Computed values

[HSE06] gallium(III) arsenide (GaAs), Ga–H defect pair (Ga_As–H_i), charge 0, spin 1/2, about Cs symmetry, nucleus: Ga with 1 H at 1.69 Å and 3 Ga at 2.37 to 2.57 Å, part of the defect and with the most spin: spin density integrated over the atom's Voronoi cell = 0.221 electrons, s-orbital spin population in the atom's PAW sphere = 0.001 electrons, site-projected net spin of p character (PAW sphere) = 0.200 electrons, atomic d spin population ρd (PAW sphere) = 0.011 electrons